Calculated properties

monoclinic CuO₅PZn (C2/m) by r²SCAN → enthalpy of formation -1.6 eV per atom
cubic BiCdLi (F-43m) by r2SCAN+rVV10 → enthalpy of formation -0.3 eV per atom
hexagonal Laves phase Be₂V by r²SCAN → enthalpy of formation -0.2 eV per atom
Zr3Al3C5 (P-6m2) by r²SCAN → enthalpy of formation -0.7 eV per atom
tetragonal Ba₂F₂Te₃Zn₂ (I-4m2) by r²SCAN → enthalpy of formation -2.1 eV per atom
monoclinic Ag₅Ni₂O₁₀Sb₂ (C2/m) by r²SCAN → enthalpy of formation -0.9 eV per atom
monoclinic AlCl₆Fr₃ (P2₁/m) by r2SCAN+rVV10 → enthalpy of formation -2.1 eV per atom
orthorhombic BaLi₂Mg₂Te₄ (C222) by GGA-PBEsol → enthalpy of formation -1.1 eV per atom
hexagonal potassium bromide (KBr) (P6₃/mmc) by GGA-PBE → enthalpy of formation -1.7 eV per atom; vs expt.: KBr (Fm-3m): formation enthalpy -95.31 kcal/mol
ScRhB4 (Cmmm) by GGA-PBE → enthalpy of formation -0.6 eV per atom
S3O4Cl4 (P1) by r2SCAN+D3 → enthalpy of formation -0.7 eV per atom
tetragonal Ge₂Ta₃ (P4/mbm) by r²SCAN → enthalpy of formation -0.3 eV per atom
SrSi6ON8 (Imm2) by r²SCAN → enthalpy of formation -1.5 eV per atom
tetragonal Bi₂LaPd₂ (P4/nmm) by r²SCAN → enthalpy of formation -0.7 eV per atom
triclinic O₇P₂Te (P1) by r²SCAN → enthalpy of formation -1.9 eV per atom; vs expt.: O7P2Te (phase not stated): formation enthalpy -1925.9 kJ/mol (298 K)
tetragonal LiO₄RbW (I-4) by HSE → enthalpy of formation -2.3 eV per atom
tetragonal Ga₆Ni₇Ta₆ (P-4m2) by GGA-PBE → enthalpy of formation -0.3 eV per atom
cubic C₆FeN₆Tl₂Zn (Fm-3m) by r2SCAN+rVV10 → enthalpy of formation 0.1 eV per atom
rhombohedral FeO₃Sc (R3m) by r2SCAN+U+rVV10 → enthalpy of formation -2.8 eV per atom
orthorhombic Nb₂O₄Rb (Pmm2) by r²SCAN → enthalpy of formation -2.6 eV per atom
RbCuCl3 (Pbcn) by r²SCAN → enthalpy of formation -1.4 eV per atom
Ta2H (P23) by r²SCAN → enthalpy of formation -0.1 eV per atom; vs expt.: Ta2H (phase not stated): formation enthalpy -32.6 kJ/mol, or -0.113 eV/atom (single crystal, 298 K)
trigonal S₄Se₂TiZr₂ (P-3m1) by r2SCAN+D4 → enthalpy of formation -1.6 eV per atom
hexagonal CuO₆TiY₂ (P-6m2) by r2SCAN+U → enthalpy of formation -3.0 eV per atom